First-principles data

DFT (PBEsol) run on anatase TiO2 co-doped with 2 Y on Ti and 2 Cl on O sites per 8 formula units, most stable of the configurations tested, unstressed P-1 structure, axes as in ideal anatase with a ≤ b (remark: the same calculation in PBEsol on the r2SCAN+rVV10 structure missed its lab check; functionals give different forms of the anatase cell) finished: electronic contribution to the permittivity along a = 5.55, ion-clamped dielectric constant along b = 5.13, ε∞ along c = 5.08
transition-state theory on rev-vdW-DF2//r2SCAN+rVV10 run on bare Cu(111), reaction [C6H5S]* + Ru(EtCp)2 → EtCp* + [C6H5S]Ru(EtCp) (Ru(EtCp)2 = bis(ethylcyclopentadienyl)ruthenium) at a full inhibitor layer of benzenethiol (bound by PhSH → C6H5S* + ½ H2; 5.4 per nm²), less one molecule per cell,, 1.48 nm² cell, gas at 10 Pa (remark: not checked against measurements; a higher saddle may lie on the way; an inhibitor lifts off the surface, over an unknown barrier; from a constrained structure, not a true saddle; with estimated vibrations) finished: log10[k(250 °C)/s⁻¹] for the adsorbed precursor state reacting = -17.2
HSE06 on r2SCAN geometries run on amorphous InGaZnO4, Zn atom (neighbours O at 1.84, 1.90 and 1.94 Å; nearest metal Ga at 2.76 Å; 2.76 Å from the defect) at an O vacancy (charge +2; the missing O was bonded to 1 Ga and 2 Zn; nearest metals Zn at 2.6 Å, Zn at 2.8 Å, Zn at 2.9 Å, Ga at 2.9 Å and Ga at 3.5 Å) (remark: such values missed their lab check; a learned potential made the glass) finished: C_Q (e²qQ/h) of ⁶⁷Zn = 52.6 MHz, quadrupolar asymmetry = 0.55
ωB97M-V/SMD//B3LYP-D4 run on SiH2(SiH3)-H + F⁻ (aqueous Si-H cleavage, Si cluster model), 3 added explicit waters, c(etchant) = 1 mol/L, along the associative path (remark: this method missed its lab check) finished: free energy of the pre-reaction complex with respect to the isolated reactants at 25 °C = 28.9 kJ/mol, free energy of the Si–F bond-forming transition state TS1 relative to the isolated reactants at 25 °C = 59.3 kJ/mol, free energy ΔG of the reaction intermediate referenced to infinitely separated reactants (adduct, 25 °C) = 56.6 kJ/mol, ΔG‡ of TS2 (Si–H scission with H transfer, 25 °C) measured from the separated reactants = 114.1 kJ/mol, ΔG(separated reactants → product complex) at 25 °C = -15.4 kJ/mol
rev-vdW-DF2 on r2SCAN+rVV10 geometries run on Re adatom on free-standing 1L 1H-MoS2 with one V_Mo point defect (remark: the same calculation in r2SCAN+rVV10 missed its lab check; a second code binds it more weakly) finished: E_ads at the most favorable site, referenced to the isolated atom, positive for binding = 13.24 eV
transition-state theory on r2SCAN+rVV10 (no better than guessing on published processes) run on pristine W(110) compared with an amorphous Si3N4 surface carrying 4.3 NH2 and 4.3 NH groups per nm², initial uptake of (diisopropylamino)silane after the inhibitor aniline (100 Pa; a layer with a one-molecule gap in each cell wherever it stays), precursor pressure of 10 Pa (remark: this method missed its lab check on sticking probabilities; first steps on ideal surfaces, not a film's selectivity; one patch of a glass that a learned potential made; the slab has a lower form; this approach missed its lab check on selectivity; uptake on Si3N4 may be too low; uptake on W(110) may be too high) finished: decadic logarithm of the uptake rate ratio r(W(110))/r(Si3N4) at 150 °C = 12.6, decadic logarithm of the uptake rate ratio r(W(110))/r(Si3N4) at 250 °C = 11.4, decadic logarithm of the uptake rate ratio r(W(110))/r(Si3N4) at 350 °C = 10.6
rev-vdW-DF2 run on step TiCl4* + Al* → TiCl3* + AlCl* on Al3Ti(110) with Al termination (remark: this method puts whole depositions too far uphill) finished: ΔE_rxn (species adsorbed separately) = 0.13 eV
r2SCAN+rVV10 run on a-SiO2 (4.1 OH/nm²), reaction [C4H7O2]* + Ru(EtCp)2 → EtCp* + [C4H7O2]Ru(EtCp) (Ru(EtCp)2 = bis(ethylcyclopentadienyl)ruthenium) at a full inhibitor layer of butanoic acid (bound by nPrCOOH + OH* → C4H7O2* + H2O; 3.4 per nm²), less one molecule per cell,, 1.45 nm² supercell (remark: not checked against measurements; from a constrained structure, not a true saddle; one patch of a glass that a learned potential made; the slab has a lower form) finished: apparent barrier (transition state vs. separated reactants) = 3.19 eV, activation barrier relative to the adsorbed state = 4.00 eV
r2SCAN on r2SCAN+rVV10 geometries run on organosilicate glass (SiCOH) with two methyl groups to three Si (modelled as Si27C18O45H54), one H2 molecule, at one cell's lowest site, centred 2.83 Å from the nearest atom of the undisturbed glass, closest contact H to H 2.81 Å (remark: not checked against measurements; the glass is a bond-switching model) finished: gas insertion energy E_ins (w.r.t. the free gas, negative for binding) = -0.07 eV
ωB97M-V//ωB97X-D3(BJ) run on gaseous ZnHF, name: fluorohydridozinc (remark: not checked against measurements) finished: vertical IE = 12.76 eV, adiabatic ionization energy (AIE) = 12.26 eV, adiabatic electron affinity Eea = 0.04 eV, vertical photodetachment energy of the anion = 1.01 eV
r2SCAN+rVV10 run on rock salt ZnO with Na on 4.17% of the cation sites and Sc on 4.17% of the cation sites, stress-free, one quasi-random Zn44Na2Sc2O48 cell finished: ECN(Zn) = 5.9, mean bond distance of Zn to its bonded neighbours = 2.128 angstrom, ECN(Sc) = 6.0, mean bond distance of Sc to its bonded neighbours = 2.113 angstrom, ECN(Na) = 6.0, mean bond distance of Na to its bonded neighbours = 2.261 angstrom
r2SCAN+rVV10 run on ferroelectric o-phase (Pca21) Hf0.5Zr0.5O2 (001) layer between two grounded B-terminated ZrB2 (0001) contacts, 8 cation planes thick, ordered alloy, AlB2-type ZrB2 strained to fit the film, abrupt single-domain model, polarization counted from cubic fluorite, at the interface that the polarization points toward (remark: not checked against measurements; the film reconstructed here) finished: distance between the film's outermost cation plane and the first electrode plane = 2.16 angstrom, Δz_buckling (first electrode layer) = 0.32 angstrom, areal Bader charge density of the nearer half of the electrode = -0.82 e/nm², avg. Bader charge, outermost film O = -1.40 e, max. height of film O above the film's terminating cation layer = 0.84 angstrom
r2SCAN+rVV10 run on AlCl3 on clean tetragonal SrTiO3(001) with an outermost TiO2 layer, coverage 0.83 × 10¹⁴ cm⁻², molecular state (remark: partly dissociated, with a bond stretched by over 18%; the real surface's reconstruction is left out) finished: distortion energy of the surface on adsorption = 2.65 eV, adsorbate deformation energy = 3.90 eV, interaction energy between the distorted adsorbate and distorted surface = -10.58 eV, non-local van der Waals contribution to the adsorption energy = -0.48 eV, adsorption ΔZPE = 0.04 eV, largest harmonic wavenumber of the adsorbed species = 547 cm-1
a collision-limit estimate on r2SCAN-D4//PBE0-D3(BJ) run on gas-phase reaction Ti(CH2tBu)(NMe2)3 → Ti(NMe2)3 + CH2tBu (remark: not checked against measurements) finished: log10 k∞ (s⁻¹), upper bound, 200 °C = -6.7, log10 k∞ (s⁻¹), upper bound, 300 °C = -1.9, log10 k∞ (s⁻¹), upper bound, 400 °C = 1.4
HSE06 on r2SCAN geometries run on β-Ga2O3 (C2/m) with substitutional Sn_Ga at a concentration of 1.6×10²¹ cm⁻³ (4.17% of Ga sites), periodically repeated neutral dopants, site with 6 O neighbors and point symmetry m, r2SCAN lattice constants of the pristine host, no SOC (remark: this method missed its lab check; the Fermi level is uncertain) finished: height of the Fermi level above the valence band top = 5.311 eV, absorption-edge blueshift = 1.186 eV
HSE06 hybrid DFT run on H_i in a-Ga-Zn-O (Ga:Zn = 1:1), 3 sites averaged, 1 Ga around the site (remark: a learned potential made the glass; not checked against measurements; in r2SCAN it would probably ionise first at some sites; a larger cell would probably lower r2SCAN's barrier at some sites) finished: minimum one-step migration barrier of H from a metal cation to a lattice oxygen, giving OH, in the -1 charge state = 0.99 eV
ωB97M-V//ωB97X-D3(BJ) run on ion-pair production in the gas phase (e + HfFCl3 → HfCl3⁺ + F⁻ + e) (remark: not checked against measurements) finished: reaction threshold energy from thermochemistry at 0 K = 11.30 eV
DD-RSH-CAM run on ordered inverse spinel Zn2SnO4 (P4122), Sb on the Sn site (Sb_Sn) (remark: a further charge may be stable; this method missed its lab check) finished: maximum stable charge state, q_max = 1 e, lowest stable net charge = 0.00 e
DFT (PBEsol) run on polar orthorhombic (Pca21) Hf0.5Zr0.5O2 with Al on 3.12% of the cation sites and Ta on 3.12% of the cation sites, zero stress, single Hf15Zr15AlTaO64 SQS, lowest-energy unconstrained switching path found, 32 f.u. reversed (remark: not checked against measurements) finished: activation barrier for ferroelectric switching = 40.1 meV per formula unit
r2SCAN meta-GGA run on Re (P63/mmc), Mo substituting for Re at the I2 intrinsic stacking fault on (0001) finished: Bader charge of Mo at the site nearest the fault plane = 0.62 e, shortest interatomic distance from Mo at the site adjacent to the fault plane (closest site) = 2.746 angstrom, Bader charge on Mo in the bulk-like region far from the fault = 0.63 e, distance between Mo and its closest neighboring atom, far from the fault = 2.76 angstrom, relaxation volume at a bulk-like site far from the fault plane = 1.1 Å3
ωB97M-V//ωB97X-D3(BJ) run on gas-phase dissociative ionization e⁻ + Hf(MeCp)2Me(OMe) → Hf(MeCp)Me(OMe) + MeCp⁺ + 2 e⁻ (remark: not checked against measurements; a ground state's spin is unsure) finished: reaction threshold energy from thermochemistry at 0 K = 12.14 eV
DFT (PBEsol) run on coincidence interface of Si-terminated NiSi2(111) with Ti-terminated TiN(111), surface cell ratio 7:12, misorientation 10.9°, ε1 = -2.8% and ε2 = -2.8% in TiN (remark: the same calculation in r2SCAN missed its lab check; an idealized interface; its electronic or magnetic state is unsure) finished: interfacial work of separation, each face keeping its own interfacial atoms = 3.65 J/m²
harmonic transition-state theory on RPBE//rev-vdW-DF2 run on reaction Hhfac* → hfac* + H* on Rh(211), Hhfac: hexafluoroacetylacetone (enol), hfac: hexafluoroacetylacetonate finished: decadic logarithm of the forward rate coefficient in s⁻¹ at 200 °C = 4.3, decadic logarithm of the forward rate coefficient in s⁻¹ at 300 °C = 5.8, decadic logarithm of the forward rate coefficient in s⁻¹ at 400 °C = 7.0, log10 of the reverse reaction rate per site in s⁻¹ at unit coverages and 300 °C = 6.5, log10 of the reaction probability per gas-surface collision at 300 °C = -9.8
r2SCAN-D4//PBE0-D3(BJ) run on gas-phase reaction Mo(NEtMe)4 → Mo(NHMe)(NEtMe)3 + C2H4 (remark: not checked against measurements) finished: ΔH^‡(298 K), single step = 264.8 kJ/mol
r2SCAN meta-GGA run on HfO2 (P21/c), baddeleyite-type, a < b < c setting, β = 100°, isotropic in-plane tensile strain in (010), stress-free along the normal finished: strain along the plane normal under 0.8% biaxial strain = -0.7 %, strain along the plane normal under 2% biaxial strain = -1.7 %, strain along the plane normal under 3% biaxial strain = -2.5 %, strain along the plane normal under 4% biaxial strain = -3.3 %
HSE06 on r2SCAN+rVV10 geometries run on polar o-phase (Pca21) ZrO2 (010) film with 2 layers of metal ions and vacuum on both sides, c-axis polarization, 2 H2O added to each side of the slab, in-plane cell area 27 Å² (remark: not checked against measurements; sensitive to the arrangement of H; the k-mesh can miss a band edge) finished: VBM depth below the mean vacuum level of the two faces = 8.07 eV, average electron affinity (EA) of the top and bottom surfaces = 1.76 eV, calculated electronic band gap (counting any surface states) = 6.32 eV
TASK run on missing O atom with N added, near the boundary of amorphous HfO2 on amorphous In3GaZn2O8, distance from interface 1 into the amorphous In3GaZn2O8: 0.5 Å (remark: one site in one model; one charge is only metastable; the glass itself may hold the carrier; includes a wider rearrangement of the stack; the same calculation in HSE06 missed its lab check) finished: (+4/+3) charge transition level above the a-In3GaZn2O8 VBM = -0.48 eV
r2SCAN+rVV10 run on B-substituted wurtzite AlN (16.7% cation-site substitution), (0001) film, equibiaxial strain -2%, one SQS realization (Al40B8N48), lowest unconstrained path found for polarization switching in 48 f.u. finished: VTS per cation = 18.93 Å3, transition-state c/a ratio = 1.689, calculated electronic band gap (at the transition state) = 4.87 eV
r2SCAN+rVV10 run on charge-compensated Y/Sc co-doped polar orthorhombic HfO2 (Pca2_1) with Y on 3.12% and Sc on 3.12% of cation sites and vacancies on 1.56% of O sites, fully relaxed, single Hf30YScO63 SQS finished: ECN(Y) = 6.7, mean bond distance of Y to its bonded neighbours = 2.259 angstrom, ECN(Hf) = 6.7, mean bond distance of Hf to its bonded neighbours = 2.129 angstrom, ECN(Sc) = 5.8, mean bond distance of Sc to its bonded neighbours = 2.115 angstrom
rev-vdW-DF2 run on Mo(N(CH3)2)* → Mo* + N(CH3)2* on the Si-terminated Mo5Si3(110) surface (remark: this method puts whole depositions too far uphill) finished: ΔE_rxn (species adsorbed separately) = 0.37 eV
ωB97M-V//ωB97X-D3(BJ) run on the gas-phase ion-pair formation e⁻ + AlCl2(OEt) → AlCl(OEt)⁺ + Cl⁻ + e⁻ (remark: not checked against measurements) finished: reaction threshold energy from thermochemistry at 0 K = 8.59 eV
ωB97M-V/C-PCM//B3LYP-D4 with no outer waters and a literature proton hydration energy run on reaction [Ba(H2O)9]²⁺ ⇌ [Ba(OH)(H2O)7]⁺ + H2O + H⁺ in aqueous solution (remark: the same calculation in ωB97M-V/SMD missed its lab check) finished: −log Ka at 25 °C = 15.3